DFT results

* H-terminated 4H-SiC(0001) (one H per surface Si atom), etch step (*C)3Si• + C2F6(g) → (*C)3SiF + CF3(CF2)(g) (the dangling bond taking F from C2F6), in-plane cell area of 0.98 nm²: r2SCAN+rVV10 (remark: this method missed its lab check on barriers; on the hexagonally stacked one of this polytype's two terraces; semilocal DFT tends to lower or remove radicals' barriers) barrier height ΔE‡ above the adsorbed pre-reaction complex 0.93 eV, relative TS energy (separated reactants = 0) 0.71 eV, reverse activation barrier with respect to the adsorbed final state 2.27 eV, maximum energy increase from any state to any later state along the reaction path, counting desorption 0.93 eV
* Si0.5Ge0.5(100), with OH on each dimer's Si and H on its Ge, on alternate sides of the row, etch step (*GeH)(*Si)2Si(OH) + HF(g) → (*Si)2SiF(OH) + *GeH2 (HF breaking the Si-Ge dimer bond), at a site where one Si atom starts bonded to O at 1.66, Si at 2.35, Si at 2.37, Ge at 2.47 Å, 1.22 nm² cell: HSE06-D3(BJ)//r2SCAN+rVV10 (remark: r2SCAN+rVV10 missed its lab check on barriers; one random arrangement of the alloy) barrier height measured from the adsorbed state 1.71 eV, transition-state energy vs. reactants at infinite separation 1.08 eV, reverse barrier 2.44 eV
* Si(110), with one H on each top Si atom, etch step (*Si)(*SiH)SiF2 + HF(g) + HF(g) → (*Si)SiF3 + *SiH2 + HF(g) (HF breaking the Si-Si chain bond, with a second HF as the proton's relay; once the site has reacted with 1 HF), 1.25 nm² cell: HSE06-D3(BJ)//r2SCAN+rVV10 (remark: r2SCAN+rVV10 missed its lab check on barriers; a lower path may exist; other bonds change too) barrier height ΔE‡ above the adsorbed pre-reaction complex 1.84 eV, relative TS energy (separated reactants = 0) 1.22 eV, reverse activation barrier with respect to the adsorbed final state 2.04 eV
* bare Ta(110), reaction B2H6 → H* + B2H5* (dissociative adsorption), 1.23 nm² cell: r2SCAN+rVV10 (remark: this method missed its lab check on barriers; no saddle was found) activation energy from the start of the reaction path 0.00 eV
* amorphous HfO₂ with 6.7 OH/nm², reaction O-AlMe2* + H2O → O-AlMe(OH)* + CH4 (co-reactant's ligand exchange; following O-H* + AlMe3 → O-AlMe2* + CH4; the grafted Al is bonded to one O and one OH of the surface), surface supercell of 1.19 nm²: rev-vdW-DF2//r2SCAN+rVV10 (remark: r2SCAN+rVV10 missed its lab check on barriers; a higher saddle may lie on the way; one patch of a glass that a learned potential made; the barrier may be largely the molecule's release from another site) ΔE‡ (from the adsorbed state) 0.78 eV, saddle-point energy relative to the separated reactants 0.17 eV, energetic span δE, max(E_j − E_i) with state j after state i, desorption included 0.78 eV
* clean (110) facet of GaSb, etch step *SbH + HF(g) → F (on 1 Ga) + *SbH-H (HF splitting its H-F bond; once the site has reacted with 1 HF), in-plane cell area of 1.58 nm²: r2SCAN+rVV10 (remark: not checked against measurements) barrier height ΔE‡ above the adsorbed pre-reaction complex 1.05 eV, relative TS energy (separated reactants = 0) 0.33 eV, reverse barrier 0.42 eV
* amorphous Si₂N₂O surface with 1.7 NH₂/nm², 3.4 OH/nm² and 3.4 NH/nm², etch step (*N)(*O)2SiF + HF(g) → (*N)(*O)SiF2 + *OH (HF breaking the Si-O back bond), initial d(Si–F) = 1.59 Å, d(Si–O) = 1.62 and 1.62 Å, d(Si–N) = 1.70 Å at the reacting Si, cleaved bond 1.62 Å, cell area 1.18 nm²: HSE06-D3(BJ)//r2SCAN+rVV10 (remark: r2SCAN+rVV10 missed its lab check on barriers; a higher saddle may lie on the way; its edge-sharing tetrahedra may be unusually reactive; one patch of a glass that a learned potential made; one site of one small amorphous model; the surface is metastable, as it has a lower form) barrier height ΔE‡ above the adsorbed pre-reaction complex 1.20 eV, relative TS energy (separated reactants = 0) 0.45 eV, reverse barrier 0.76 eV
* hydroxylated α-cristobalite SiO₂(101) (single silanols, 4.9 OH/nm²), reaction O-ZrCl(OH)2* + H2O → O-Zr(OH)3* + HCl (co-reactant's ligand exchange; following O-H* + ZrCl4 → O-ZrCl3* + HCl and then O-ZrCl3* + H2O → O-ZrCl2(OH)* + HCl and then O-ZrCl2(OH)* + H2O → O-ZrCl(OH)2* + HCl; the grafted Zr is bonded to one O and one OH of the surface), simulation cell of area 1.63 nm²: rev-vdW-DF2//r2SCAN+rVV10 (remark: r2SCAN+rVV10 missed its lab check on barriers; the saddle may be that of another motion) intrinsic activation energy (adsorbed state to transition state) 0.76 eV, relative energy of the TS (separated reactants = 0) 0.07 eV, reverse activation barrier E_a,r with respect to the adsorbed products 0.09 eV, overall barrier height including desorption, max(E_j − E_i) over all states i and later states j 1.03 eV
* InGaZnO₄ with an amorphous structure, reaction Zn-O + NH3 → Zn-NH2 + H-O of one molecule with one Zn-O bond, bond with the minimum transition-state energy among those sampled: PBE0-D3(BJ) on r2SCAN+rVV10 geometries (remark: barely checked against measurements; a learned potential made the glass; probably about 0.2 eV too low, to judge by coupled cluster on molecules; the search is unsure in glasses with a metal; the molecule may have easier ways to react; the attacked bond doesn't fully break; a higher saddle may lie on the way; includes the molecule's move from another atom, where it may react more easily) activation barrier ΔE‡ referenced to the molecule's most stable precursor state at the bond 0.62 eV
* pristine GaP(110), reaction PH2C(CH3)3(g) → PHC(CH3)3* + H* (dissociative adsorption; PHC(CH3)3 goes to the Ga atom and H to the P atom) at two bonded surface atoms (bare Ga and bare P), simulation cell of area 1.25 nm²: RPBE//r2SCAN+rVV10 (remark: r2SCAN+rVV10 missed its lab check on barriers) intrinsic activation energy (adsorbed state to transition state) 1.22 eV, relative energy of the TS (separated reactants = 0) 0.92 eV, reverse barrier 0.92 eV
* amorphous Ta2O5 with 4.7 OH per nm², etch step *Ta + *OH + HF(g) + HF(g) → *Ta-F + HF(g) + H2O(g) (HF turning OH into H2O, with a second HF as the proton's relay), at a site with one Ta that starts bonded to O at 1.88, O at 1.89, O at 1.90, O at 1.91 and O at 2.05 Å, 1.27 nm² cell: HSE06-D3(BJ)//r2SCAN+rVV10 (remark: not checked against measurements; a barrierless path may exist; a higher saddle may lie on the way; a lower path may exist; one patch of a glass that a learned potential made; the surface is metastable, as it has a lower form) barrier height ΔE‡ above the adsorbed pre-reaction complex 0.55 eV, relative TS energy (separated reactants = 0) -0.80 eV, reverse activation barrier with respect to the adsorbed final state 0.74 eV, maximum energy increase from any state to any later state along the reaction path, counting desorption 1.17 eV
* fluorinated rutile SnO2(110), with 9.3 F per nm², ligand transfer F* + SiHCl(CH3)2 → Cl* + SiHF(CH3)2, which hands Cl to a top Sn atom (originally bonded to 5 O and 1 F), 1.29 nm² cell: RPBE//r2SCAN+rVV10 (remark: r2SCAN+rVV10 missed its lab check on barriers; a lower path may exist; sensitive to the slab's thickness) barrier height measured from the adsorbed state 1.60 eV, transition-state energy vs. reactants at infinite separation 1.73 eV, reverse barrier height referenced to the adsorbed products 1.93 eV, highest overall barrier between any state and a later state, with the desorption step counted 1.73 eV
* hydroxylated TiO₂ (anatase) (001), 4.7 terminal OH/nm^2, reaction O-H* + (O)2Ti(NMe2)2* → (O)3Ti(NMe2)* + HNMe2 (later ligand exchange; following O-H* + Ti(NMe2)4 → O-Ti(NMe2)3* + HNMe2 and then O-H* + O-Ti(NMe2)3* → (O)2Ti(NMe2)2* + HNMe2; the grafted Ti is bonded to two O of the surface), surface supercell of 1.28 nm²: RPBE//r2SCAN+rVV10 (remark: r2SCAN+rVV10 missed its lab check on barriers; a lower path may exist; the proton has already passed before the step; the starting fragment isn't quite the equation's) activation energy (largest minimum-to-saddle rise) 0.77 eV
* slab of Ge(110) whose top-layer atoms are each capped with one F, etch step (*Ge)(*GeF)GeF2 + HF(g) → (*Ge)GeF3 + *GeHF (HF breaking the Ge-Ge chain bond; once the site has reacted with 1 F2), in-plane cell area of 1.36 nm²: RPBE//r2SCAN+rVV10 (remark: r2SCAN+rVV10 missed its lab check on barriers) barrier height ΔE‡ above the adsorbed pre-reaction complex 1.46 eV, relative TS energy (separated reactants = 0) 1.39 eV, reverse barrier 0.97 eV
* a-SiO₂ with OH:Si = 1:6 (Si₃₆O₇₅H₆ cell), reaction Si-O + CH3OH → Si-OCH3 + H-O of one molecule with one Si-O bond, breaking one 1.63 Å bond, chosen for its low saddle-point energy, between an attacked Si with 4 O ligands and a leaving O linking 2 Si at an angle of 136°: PBE0-D3(BJ) on r2SCAN+rVV10 geometries (remark: barely checked against measurements; the glass is a bond-switching model; other bonds change too; probably about 0.2 eV too low, to judge by coupled cluster on molecules) activation barrier ΔE‡ referenced to the molecule's most stable precursor state at the bond 0.63 eV
* adsorbate-free (101̄0) surface of wurtzite-type ZnO, reaction Ti(OiPr)4 → Ti(OiPr)3* + OiPr* (dissociative adsorption), surface supercell of 1.34 nm²: r2SCAN+rVV10 (remark: this method missed its lab check on barriers; a lower path may exist; crowded by its periodic images) ΔE‡ (from the adsorbed state) 0.90 eV, saddle-point energy relative to the separated reactants -2.85 eV, reverse barrier 0.04 eV
* Al₃O₃N with an amorphous structure, reaction Al-N + NH3 → Al-NH2 + H-N of one molecule with one Al-N bond, attack at Al with 2 O and 2 N nearest neighbors, breaking a typical 1.92 Å bond to N, which has 4 Al neighbors and bond angles of 100°, 101° and 113° with that bond: PBE0-D3(BJ) on r2SCAN+rVV10 geometries (remark: barely checked against measurements; a learned potential made the glass; other bonds change too; probably about 0.2 eV too low, to judge by coupled cluster on molecules; the search is unsure in glasses with a metal; includes the molecule's move from another atom, where it may react more easily) activation barrier ΔE‡ referenced to the molecule's most stable precursor state at the bond 1.95 eV
* β-Si₃N₄(0001) surface with 6.0 NH₂/nm² and 6.0 NH/nm², reaction N-GaEt2* + NH3 + NH3 → N-GaEt(NH2)* + C2H6 + NH3 (co-reactant's ligand exchange; following N-H* + GaEt3 → N-GaEt2* + C2H6; the grafted Ga is bonded to one N and one NH2 of the surface), simulation cell of area 1.50 nm²: HSE06-D3(BJ)//r2SCAN+rVV10 with a ωB97M-V cluster correction (remark: r2SCAN+rVV10 missed its lab check on barriers) intrinsic activation energy (adsorbed state to transition state) 1.99 eV, relative energy of the TS (separated reactants = 0) 1.22 eV, reverse activation barrier E_a,r with respect to the adsorbed products 1.96 eV
* otherwise clean InAs(110) surface, reaction Ga(C2H5)2* → GaC2H5* + H* + C2H4(g) (β-hydride elimination; the group's β H atom goes to a surface In atom that is bonded to its site) at two bonded surface atoms (In-H and As-Ga(C2H5)2), surface supercell of 1.57 nm²: RPBE//r2SCAN+rVV10 (remark: not checked against measurements) activation energy E_a 1.63 eV, E_b,rev referenced to the adsorbed products 0.57 eV
* Ga₂O₃ with an amorphous structure, reaction Ga-O + NH3 → Ga-NH2 + H-O of one molecule with one Ga-O bond, for one representative 2.01 Å Ga–O bond, attacked Ga coordinated by 6 O, leaving O by 3 Ga, at 112° and 136° to the breaking bond: r2SCAN on r2SCAN+rVV10 geometries (remark: barely checked against measurements; a learned potential made the glass; other bonds change too; probably about 0.2 eV too low, to judge by coupled cluster on molecules; the search is unsure in glasses with a metal; a higher saddle may lie on the way) activation barrier ΔE‡ referenced to the molecule's most stable precursor state at the bond 0.97 eV
* fivefold site of ScF₃(100), ligand transfer F* + AlCl2(CH3) → Cl* + AlFCl(CH3), which hands Cl to a top Sc atom (originally bonded to 5 F), cell area 1.62 nm²: rev-vdW-DF2//r2SCAN+rVV10 (remark: r2SCAN+rVV10 missed its lab check on barriers; no saddle was found) barrier height measured from the adsorbed state 2.34 eV
* AlN(101̄0) passivated with one NH₂ group per top-layer Al and one H atom per top-layer N, reaction N-H* + ZrCl4 → N-ZrCl3* + HCl (first ligand exchange), simulation cell of area 0.93 nm²: HSE06-D3(BJ)//r2SCAN+rVV10 (remark: r2SCAN+rVV10 missed its lab check on barriers; other bonds change too) activation energy, taken as the largest minimum-to-saddle rise 0.52 eV, relative energy of the TS (separated reactants = 0) -1.84 eV, reverse activation barrier E_a,r with respect to the adsorbed products 0.73 eV, overall barrier height including desorption, max(E_j − E_i) over all states i and later states j 1.74 eV
* clean (110) facet of In₀.₅Ga₀.₅As, etch step *GaBr2 + HBr(g) → *GaBr2-Br + H (on 1 As), where Br is shared with In (HBr splitting its H-Br bond; once the site has reacted with 2 HBr), in-plane cell area of 1.46 nm²: r2SCAN+rVV10 (remark: not checked against measurements; the alloy is an ordered stand-in; the molecule first splits at other atoms) ΔE‡ from an intermediate 1.06 eV, relative TS energy (separated reactants = 0) -0.27 eV, activation energy E_a of the reverse reaction from an intermediate 1.25 eV
* SrF₂ surface with (111) orientation, ligand transfer F* + AlCl(CH3)2 → CH3* + AlFCl(CH3), which hands CH3 to a top Sr atom (originally bonded to 7 F), cell area 1.29 nm²: r2SCAN+rVV10 (remark: this method missed its lab check on barriers; a higher saddle may lie on the way) barrier height measured from the adsorbed state 2.48 eV, transition-state energy vs. reactants at infinite separation 0.45 eV, reverse barrier height referenced to the adsorbed products 1.46 eV, highest overall barrier between any state and a later state, with the desorption step counted 3.23 eV